H1 Rb1 Te1 (P2_1/m)
functional: HSE06 hybrid DFT
mean distance from Rb to its 3 nearest neighbours: 3.307 Å